GGA-PBEsol run on germanium monotelluride [R3m], polar rhombohedral structure, in compression along [0001], other stresses relaxed finished: compressive Cauchy stress at a compressive strain of 0.8% = 0.39 GPa, compressive Cauchy stress at a compressive strain of 2% = 0.99 GPa, compressive Cauchy stress at a compressive strain of 4% = 2.05 GPa, compressive Cauchy stress at a compressive strain of 6% = 2.97 GPa